| compound | symmetry | case | method | remark | highest phonon wavenumber at q = 0 (without LO–TO splitting) [cm⁻¹] |
|---|---|---|---|---|---|
| YLuInF7 | Amm2, #38 | - | SevenNet-0 (machine-learned potential) | without LO-TO splitting | 496 |
| BaSrScNbO6 | Cm, #8 | +1% (001) biaxial strain, out-of-plane dimension fixed | r²SCAN | without LO-TO splitting | 791 |
| Cr4N | Cmmm, #65 | pressure: 2.5 GPa | GGA-PBEsol | without LO-TO splitting | 668 |
| Li2RaSiS4 | I-42m | - | r²SCAN+D4 | without LO-TO splitting | 509 |
| Hg4ZnSe2Te3 | R3m | -1% biaxial strain in the (11-20) plane | GGA-PBEsol | without LO-TO splitting | 178 |
| MgGe4Se5 | C2/m, #12 | - | GGA-PBEsol | without LO-TO splitting | 226 |
| Sc2TeS | R3m | -1% biaxial strain in the (11-20) plane | r²SCAN | without LO-TO splitting | 344 |
| CdZnTe2 | Pmm2 | +1% biaxial strain in the (001) plane | PET-OMat-S (machine-learned potential) | without LO-TO splitting | 177 |
| NaGaTe2 | P-4m2, #115 | - | GGA-PBEsol | without LO-TO splitting | 231 |
| TaRuPtCu | Pmmm, #47 | - | GGA-PBEsol | without LO-TO splitting | 224 |
| niobium diselenide (NbSe2) | R-3m, #166 | - | LDA | without LO-TO splitting | 317 |
| HgO | P3221 | +2.4% uniaxial strain along [0001], other dimensions held | rVV10 | without LO-TO splitting | 535 |
| LiMoCl6 | R-3 | - | r²SCAN | without LO-TO splitting | 361 |
| Ba3SSe2 | P-3m1 | - | r²SCAN | without LO-TO splitting | 208 |
| Pt3Pd | I4/mmm | +1.5% biaxial strain in the (001) plane | GGA-PBEsol | without LO-TO splitting | 207 |
| Nb3Te | Pm-3n | - | GGA-PBEsol | without LO-TO splitting | 273 |